Ga2Al2SbAs3 (P3m1) | GGA-PBEsol (remark: doubtful: the cell and its end members may not have kept one structure) | mixing enthalpy with respect to P3m1 GaAlSb2 and P3m1 GaAlAs2 16.18 meV atom⁻¹
GaAlSbAs (P3m1) | PET-MAD-S 1.6 (machine-learned potential) (remark: doubtful: the cell and its end members may not have kept one structure) | mixing enthalpy with respect to P3m1 GaAlSb2 and P3m1 GaAlAs2 12.42 meV atom⁻¹